We ran r2SCAN+rVV10 on a polar orthorhombic Hf$_{0.5}$Zr$_{0.5}$O$_2$(111) thin film (space group Pca2_1) with vanadium-terminated VN(111) top and bottom electrodes shorted together (6 cation planes thick, ordered alloy, rock-salt VN strained to fit the film, abrupt single-domain model, polarization counted from cubic fluorite, at the interface that the polarization points toward) (remark: not checked against measurements; the electrode is strained by up to 6.9%; an electrode reconstructed) and found that its distance between the film's outermost cation plane and the first electrode plane is 2.71 angstrom, its buckling of the interfacial electrode plane is 0.19 angstrom, its QTAIM charge per unit area on the closer half of the electrode is 3.43 e/nm², its mean O Bader charge (outermost O sites of the film) is -1.33 e and its max. height of film O above the film's terminating cation layer is 1.53 angstrom.

When a polar Pca2_1 Hf$_{0.5}$Zr$_{0.5}$O$_2$(001) slab between the Ti faces of two TiN(111) electrodes shorted together (8 cation planes thick, ordered alloy, rock-salt TiN strained to fit the film, abrupt single-domain model, polarization counted from cubic fluorite, with 1/6 O removed for each outermost cation at its top interface, polarized away from the top interface, at the interface that the polarization points away from) is calculated with r2SCAN+rVV10 (remark: not checked against measurements; the film became distorted at an interface), the distance between the film's outermost cation plane and the first electrode plane is 2.75 angstrom, the buckling of the interfacial electrode plane is 0.16 angstrom, the QTAIM charge per unit area on the closer half of the electrode is 5.10 e/nm², the mean O Bader charge (outermost O sites of the film) is -1.42 e and the max. height of film O above the film's terminating cation layer is 1.63 angstrom.

When the TaN/GaN/TaN stack in short circuit ((0001)-oriented wurtzite film, N-terminated (111) electrodes) (8 cation planes thick, rock-salt TaN strained to fit the film, abrupt single-domain model, at the interface that the polarization points toward) is calculated with r2SCAN+rVV10 (remark: not checked against measurements; an electrode reconstructed), the distance between the film's outermost cation plane and the first electrode plane is 1.94 angstrom, the buckling of the interfacial electrode plane is 0.00 angstrom, the QTAIM charge per unit area on the closer half of the electrode is -3.33 e/nm², the mean N Bader charge (outermost N sites of the film) is -1.61 e and the max. height of film N above the film's terminating cation layer is -0.62 angstrom.

We ran r2SCAN+rVV10 on a wurtzite Al$_{0.67}$Sc$_{0.33}$N(0001) film sandwiched between two Cu(111) electrodes under short-circuit boundary conditions (8 cation planes thick, ordered alloy with zigzag chains of the rarer cation, fcc Cu strained to fit the film, abrupt single-domain model, at the interface that the polarization points toward) (remark: not checked against measurements) and found that its distance between the film's outermost cation plane and the first electrode plane is 2.44 angstrom, its buckling of the interfacial electrode plane is 0.46 angstrom, its QTAIM charge per unit area on the closer half of the electrode is -4.27 e/nm², its mean N Bader charge (outermost N sites of the film) is -2.22 e and its max. height of film N above the film's terminating cation layer is -0.50 angstrom.